Calculated properties

| formula | symmetry | method | result |
|---|---|---|---|
| ordered La3AsSe1.5S0.5 | C2/m | r²SCAN+rVV10 | unscreened plasma frequency 3.64 eV; rms Fermi velocity ⟨v_F²⟩^(1/2) 5.81 ×10⁵ m/s; ρ0λ product 22.6 ×10⁻¹⁶ Ω m²; plasma frequency along the direction where it is lowest 3.37 eV; largest principal plasma frequency 3.85 eV; ρλ product along the best axis 20.4 ×10⁻¹⁶ Ω m² |
| C18H16MnN5O4 | P-1 | r²SCAN+rVV10 | highest spin moment in any atom-centred sphere 3.15 μ_B |